[r2SCAN meta-GGA] Sc₈As₃PS₃ (R3̄m): formation enthalpy = -1.71 eV atom⁻¹